Compound	Symmetry	Case	Functional	Remark	Highest phonon wavenumber at q = 0 (without LO–TO splitting) [1/cm]
Cr1 Na2 O4	R-3	+0.5% equibiaxial strain in (0001)	r²SCAN	without LO-TO splitting	971
Pb2 Se1 Sn2 Te3	C2/m	-	PET-MAD-S 1.6 (machine-learned potential)	without LO-TO splitting	114
SrSnN2O8	C2/m	-	SevenNet-l3i5 (machine-learned potential)	without LO-TO splitting	1167
TaCu8	I4/mmm	-	EAM (force field)	without LO-TO splitting	248
Cd1 Cu3 O4	R-3m	-	SevenNet-0 (machine-learned potential)	without LO-TO splitting	362
Nb3 Pt2 W3	Pmm2	-	PET-OMat-S (machine-learned potential)	without LO-TO splitting	331
Fe7 Mo1	P-6m2	-	PET-OMat-S (machine-learned potential)	without LO-TO splitting	283
Rh1 Ta1	Pmma	-	PET-OMat-S (machine-learned potential)	without LO-TO splitting	189
C1 Sb1 Ti2	P63/mmc	-	HSE06	without LO-TO splitting	608
Ga1 Pd1 Zr6	Pm-3	-	MACE-MPA-0 (machine-learned potential)	without LO-TO splitting	162
Ni5Au3	Cmmm	-	SevenNet-0 (machine-learned potential)	without LO-TO splitting	201
Sc3AlO	Pm-3m	-	MACE-MPA-0 (machine-learned potential)	without LO-TO splitting	426
Fe1 Ga1 O6 Zn3	R3m	-	PET-OMat-S (machine-learned potential)	without LO-TO splitting	629
S2 Sb2 Se1	R3m	-	rev-vdW-DF2	without LO-TO splitting	259
U3Si	I4/mmm	started as Fmmm	r²SCAN	without LO-TO splitting	300
Co3 Mo2 Ru1	R-3m	-	PET-OMat-S (machine-learned potential)	without LO-TO splitting	381
Hg1 In2 S4	I-4	-	SevenNet-0+D3(BJ) (machine-learned potential)	without LO-TO splitting	306
Al1 Cu1 Ir1 Ni1	Pmmm	-	PET-OMat-S (machine-learned potential)	without LO-TO splitting	321
B2 O4 Pb1	Cccm	-	PBEsol	without LO-TO splitting	1214
In3 Na1	Pm-3m	-	WC	without LO-TO splitting	176
B2 IrAl	Pm-3m	at 12 GPa	r²SCAN	without LO-TO splitting	326
C26H10F4S4	P21/c	at 0.5 GPa	r²SCAN+D3(BJ)	without LO-TO splitting	3246
Cr1 Mo2 N4 Zr1	P3m1	-	MACE-MPA-0 (machine-learned potential)	without LO-TO splitting	564
HfVSb	I4/mmm	-	HSE06	without LO-TO splitting	307
Ir8 Nb1	I4/mmm	-	SevenNet-0 (machine-learned potential)	without LO-TO splitting	163
Cd3 Cu2 Li1 Mg2	C222	-	PBEsol	without LO-TO splitting	355
ordered MnAl0.5In0.5	P4/mmm	-	PBEsol	without LO-TO splitting	303
Al3 As1 S3	Cm	-	MACE-MPA-0 (machine-learned potential)	without LO-TO splitting	478
MgZn2Bi2	P-3m1	-	PET-OMAD-S (machine-learned potential)	without LO-TO splitting	168
Co2AlSn2	P-3m1	-	PBEsol	without LO-TO splitting	303
C10H24N2NiO6	C2	P = 4 GPa	r²SCAN+rVV10	without LO-TO splitting	3651
Cu1 Sb1 Sn1	F-43m	-	PBEsol	without LO-TO splitting	117